Computed values

CaCo2Si2, (100) film, about 10 Å thick, with Pd for the outermost Co by DFT (LDA) => calculated energy band gap 0.00 eV
Ga6P5As (P31m) by HISS => calculated energy band gap 2.34 eV
Ta5Mo4Ni (P4/mmm), (110) surface, 6.8 Å film by DFT-HSE06 => calculated energy band gap 0.00 eV
FrK2NbO4(1 0 0) surface (I-42m), 9.7 Å thick by DFT-HSE06 => calculated energy band gap 4.13 eV
TiPd2Sn, (100) film, thickness ≈ 8 Å, indexed as {110} in the underlying tetragonal cell by DFT-HSE06 => calculated energy band gap 0.00 eV
AuSb2S2 (P2_1/m) by r2SCAN+rVV10 => calculated energy band gap 0.00 eV
W3GaAl3Ge2(0 0 1) surface (C2), 13.3 Å thick by DFT-HSE06 => calculated energy band gap 0.00 eV
Ta3Nb3W4Mo2 (I4/mmm) by DFT-r2SCAN => calculated energy band gap 0.00 eV
Y2Sc4InGaC2 (I4/mmm) by HSEsol => calculated energy band gap 0.00 eV
C11b molybdenum digermanide(1 0 0) surface, 4.9 Å thick by PBEsol+DMFT => calculated energy band gap 0.00 eV [measured: bulk MoGe2 (phase not stated): band gap = 0 eV (metallic, no gap)]
Heusler NbCo2Ga(1 1 0) surface, 4.2 Å thick by PBEsol+DMFT => calculated energy band gap 0.00 eV
antimony oxysulfide (C2/m) by DFT-HSE06 => calculated energy band gap 1.98 eV
Ga2Al3O8(1 0 0) surface (C2/m), 13.5 Å thick by DFT (LDA) => calculated energy band gap 0.00 eV
AgBiSb2Te4 (I4/mmm) by HISS => calculated energy band gap 0.00 eV
Ba3Au, (11-20) film, about 14 Å thick, with Cu for the outermost Au by DFT-PBEsol => calculated energy band gap 0.00 eV
MnCoPt2Ni2(0 0 1) surface (P2/m), 6.3 Å thick by HISS => calculated energy band gap 0.00 eV
KRbSn2O3 (R-3m) by TASK => calculated energy band gap 2.27 eV
half-Heusler ErNiSb by PBEsol+SOC => calculated energy band gap 0.00 eV
IrGaAl4(0 1 0) surface (I4_1/amd), 6.3 Å thick by DFT-HSE06 => calculated energy band gap 0.00 eV
ZrCoBC (P4/nmm) by vdW-DF3-opt1 => calculated energy band gap 0.00 eV
Au2Al, (110) film, about 8 Å thick, with In for the outermost Al by DFT (LDA) => calculated energy band gap 0.00 eV
Ca2Mg3Au2Ga(0 1 0) surface (Cm), 6.5 Å thick by SOGGA => calculated energy band gap 0.00 eV
Cs2MgCl4 (I4/mmm), (100) surface, 5.1 Å film by DFT-HSE06 => calculated energy band gap 5.59 eV
Ta6Cr5Mn(0 0 1) surface (Immm), 6.5 Å thick by DFT-HSE06 => calculated energy band gap 0.00 eV
Ca2Rh6B(1 1 1) surface (Fm-3m), 4.7 Å thick by r2SCAN+rVV10 => calculated energy band gap 0.00 eV
MgScS2(11-20) surface (R-3m), 10.8 Å thick by DFT-HSE06 => calculated energy band gap 0.00 eV
AuAg3In8(1 1 1) surface (Pm-3m), 11.4 Å thick by optB88-vdW => calculated energy band gap 0.00 eV
Ta2Nb4CN5 (C2/m) by DFT-r2SCAN => calculated energy band gap 0.00 eV
Au4Cu2Zn3 (C2/m), (001) surface, 17.7 Å film by DFT-HSE06 => calculated energy band gap 0.00 eV
Mn2Rh3Ge, (010) film, roughly 13 angstroms thick, using the ordered phase's crystallographic axes, outermost manganese atoms replaced by iron by HSEsol => calculated energy band gap 0.00 eV
Sr2ZnPAs(1 0 0) surface (P2_1/m), 14.1 Å thick by r2SCAN+rVV10 => calculated energy band gap 0.81 eV
K3AgH4 (Imm2) by WC => calculated energy band gap 2.21 eV